Calculated properties

r²SCAN+rVV10 gives a C atom (bonded to 3 H and Al; one of 2 alike) of intact adsorbed AlMe2(OiPr) on clean (0001) surface of α-quartz SiO₂, reconstructed into siloxane bridges (coverage 0.70 × 10¹⁴ cm⁻²) a shortest bond length C-H of 1.09 Å, a longest bond length C-H of 1.10 Å, a bond length C-Al of 1.95 Å and a height above the adsorbate-free surface's top heavy atom of 2.7 Å. HSE06 ΔSCF on r²SCAN geometries predicts that the Mo-P pair (Mo_{W}–P_{Se}) in 2H-WSe₂ (2H polytype, at the measured lattice, charge -1, atom: P with 2 W at 2.43 Å and 1 Mo at 2.44 Å, part of the defect) (remark: such values missed their lab check, which had only other elements) has a core-level P 2p binding-energy shift (relative to P on Se's site at charge -1) of 0.02 eV. RPBE//rev-vdW-DF2 gives Al(CH₃)ClI on the Al-terminated (110) surface of D0₂₃ ZrAl₃ (remark: the same calculation in rev-vdW-DF2 missed its lab check on binding energies; some starts fell apart, so it may be short-lived) a harmonic free energy of adsorption at 10 Pa (200 °C) of 0.23 eV, a harmonic free energy of adsorption at 10 Pa (300 °C) of 0.50 eV and a harmonic free energy of adsorption at 10 Pa (400 °C) of 0.77 eV. transition-state theory on rev-vdW-DF2//r²SCAN+rVV10 predicts that the reaction H2O → OH* + H* (dissociative adsorption) on unpassivated Re(0001) surface (1.05 nm² surface cell) (remark: r2SCAN+rVV10 missed its lab check on barriers) has a log10 of the rate constant of crossing the barrier in s⁻¹ (from the adsorbed state, 300 °C) of 7.4 and a log10 of the rate constant of crossing the barrier in s⁻¹ (from the adsorbed state, 400 °C) of 8.2. GGA-PBEsol predicts that the band of the antisymmetric Ir-O stretch of O bonded to three Ir (2 modes per cell) at the reacting site after the step MoO2Cl2 → MoOCl2* + O* on bare Ir(111) (1.0 nm² cell) (remark: the product may have lower forms) has a mean length of the stretching bonds of 2.046 Å. r²SCAN+rVV10 predicts that a C atom (bonded to H, 2 C and Ru; one of 5 alike) of intact adsorbed RuCpEt(CO)2 on monoclinic HfO₂(1̄11) hydroxylated to 2.3 bridged and 2.3 terminal OH groups/nm² (coverage 0.76 × 10¹⁴ cm⁻²) has a bond length C-H of 1.08 Å, a shortest bond length C-C of 1.42 Å, a longest bond length C-C of 1.43 Å, a bond length C-Ru of 2.29 Å and a height above the adsorbate-free surface's top heavy atom of 3.9 Å. HSE06 hybrid DFT predicts that the Sb-Zn pair (Sb_{Sn}–Zn_{Sn}) in rutile SnO₂ (charge 0, spin 1/2, about Cs symmetry, nucleus: O with 2 Sn at 2.13 to 2.16 Å and 1 Zn at 2.27 Å, with the most spin) has a principal ¹⁷O hyperfine value (smallest in size) of 81.0 MHz, a principal ¹⁷O hyperfine value (middle in size) of 83.3 MHz, a principal ¹⁷O hyperfine value (largest in size) of -318 MHz and a core-polarization part of the isotropic ¹⁷O hyperfine coupling of 115 MHz. r²SCAN+rVV10 with HSE06 band edges + a hydrogenic model with r²SCAN's band mass gives Ta on Pb's site in galena (PbS) in Fm-3m (remark: spin-orbit coupling matters here, and is left out; less sure for a partly filled d or f shell; this method missed its lab check) a transition level above valence band (+3/+2) of 0.80 eV, a transition level below conduction band (+3/+2) of 0.01 eV, a transition level above valence band (+2/+1) of 0.80 eV, a transition level below conduction band (+2/+1) of 0.00 eV, a transition level above valence band (+1/0) of 0.80 eV and a transition level below conduction band (+1/0) of 0.00 eV. optB88-vdW//rev-vdW-DF2 gives the reaction O2* → 2 O* on Al/Cu-terminated θ-CuAl2(101) (remark: the same calculation in rev-vdW-DF2 missed its lab check; it probably has a faster way to split) an activation barrier from the adsorbed reactant of 0.03 eV and an energy of the transition state relative to the gas-phase reactant of -3.19 eV. r²SCAN on r²SCAN+rVV10 geometries gives 2H-WS2 (P63/mmc) with Fe on 4.17% of the W sites (7.7×10²⁰ cm⁻³) (bulk layered crystal, periodic array of neutral dopants, at the undoped r2SCAN+rVV10 lattice, site symmetry -6m2, no spin-orbit coupling) (remark: not checked against measurements; another form is close in energy, and other methods may prefer it) a shift of the conduction band edge on doping (aligned at the host's cores) of 0.032 eV, a spectral weight kept by the conduction band edge of 82 %, a share of the conduction band edge on Fe of 7.3 % and a spin splitting of the conduction band edge (minority minus majority) of -0.119 eV. r²SCAN+rVV10 gives HfO₂:Mg,W (3.12 and 3.12 cat%, respectively) in the monoclinic P21/c phase (unstressed, disorder represented by a single Hf₃₀MgWO₆₄ quasirandom cell) (remark: not checked against measurements) a shortest edge of the pseudocubic cell of 5.083 Å, a middle edge of the pseudocubic cell of 5.171 Å and a longest edge of the pseudocubic cell of 5.254 Å. LAK on r²SCAN geometries predicts that an O atom (bonded to 3 In at 2.06 to 2.08 Å) in amorphous oxide with a metal composition of In:Ga:Zn = 3:1:1 (sample 5, generated by quenching, no defect introduced) (remark: such values missed their lab check; a learned potential made the glass) has a quadrupole coupling C_Q of ¹⁷O of 2.81 MHz. rev-vdW-DF2 gives an ordered monolayer of the phosphonic acid C4H11O3P (R-PO(OH)2 → RPO3H* + ½ H2, R = butyl) on clean Nb(110) single-crystal surface (molecules packed at 4.34 per nm², 1 to a cell) (remark: this kind of calculation missed its lab check; such changes were mostly too negative) a change in work function on coating of -2.34 eV. LC-ωPBE-D3(BJ)/SMD//B3LYP-D4 predicts that the cleavage of the Sn–O bond by H₃PO₄ in water for the Sn(OH)₃-OSn(OH)₃ cluster model of SnO₂ (microsolvated with 1 extra explicit H₂O, c(etchant) = 1 mol L⁻¹, new group adds to the metal first) (remark: this method missed its lab check; in ωB97M-V/SMD it lies below a neighboring minimum, so is no barrier from that side; includes the metal's uptake of water; the metal may hold too few waters; forms with a further bridge, which can be much lower, were left out) has a Gibbs energy of the first transition state relative to the separated reactants (Sn-O forms, 25 °C) of -32.1 kJ/mol and a Gibbs energy of the third transition state relative to the separated reactants (Sn-O breaks, 25 °C) of -32.8 kJ/mol. r²SCAN+rVV10 predicts that an F atom (in ClF2; bonded to Cl, and to Zn of the surface) of reacted ClF3 (split into ClF2 (on O and Zn) and F (on Zn)) on ZnO(101̄0) (wurtzite, clean surface) (coverage 0.75 × 10¹⁴ cm⁻²) (remark: other products may be lower) has a bond length F-Cl of 1.95 Å, a bond length F-Zn (to the surface) of 2.03 Å and a height above the adsorbate-free surface's top heavy atom of 1.5 Å. optB86b-vdW on r²SCAN geometries predicts that Pd diffusion by exchange with a vacancy in WC in P6̄m2 (substituting for C, as a complex with a vacant C site) (remark: the same calculation in r2SCAN missed its lab check; an upper bound) has an activation energy of diffusion at a fixed vacancy concentration of 2.84 eV.